Calculated properties

InGaZnO₄ (amorphous), O atom (neighbours Ga at 1.81 Å (which has 4 O), Zn at 1.93 Å (4 O), Zn at 2.00 Å (4 O)), defect-free quenched configuration #7, spectral broadening 1 eV, measured ZnO peak used as the energy calibration standard by r2SCAN with half a core hole (remark: such values missed their lab check; a learned potential made the glass) => O K-edge absorption onset at a cross section of 0.25 Mb 532.33 eV, center of mass of the O K-edge XAS spectrum between 528 and 548 eV 538.93 eV, energy position of peak 1 of 2 in the O K-edge X-ray absorption near-edge structure 536.0 eV, O K-edge NEXAFS peak energy (2nd peak out of 2) 544.9 eV